Simulation summary

PBEsol gives GaO$_6$SbSr$_2$ (Fm$\bar{3}$m, cubic) (+2% biaxial strain in the (110) plane, other dimensions held) a conduction-band effective mass of 0.17 m_0.
HSEsol predicts that cubic lead titanate (Pm$\bar{3}$m, cubic) has a calculated band gap of 2.65 eV.